Calculated properties

| crystal | symmetry | case | method | result |
|---|---|---|---|---|
| In2Sb2PAs3 | Pmm2, orthorhombic | keeping the In2Al2PAs3 lattice | DFT-PBEsol | density of states within about 0.2 eV of the Fermi level 0.425 states/eV per atom |
| MoRuCN | P63mc, hexagonal | - | DFT (LDA) | density of states within about 0.2 eV of the Fermi level 0.757 states/eV per atom |
| PdIrSi2 | Pmm2, orthorhombic | - | DFT-PBE | density of states within about 0.2 eV of the Fermi level 0.310 states/eV per atom; mean Fermi velocity 5.367 10⁵ m/s; shear modulus (Hill average) 77.61 GPa; Young's modulus (Hill average) 205.1 GPa; Poisson's ratio (Hill average) 0.321; longitudinal speed of sound in a polycrystal 5.311 km/s |
| SiSn | Pm-3m | - | DFT (LDA) | density of states within about 0.2 eV of the Fermi level 0.562 states/eV per atom; mean Fermi velocity 13.43 10⁵ m/s |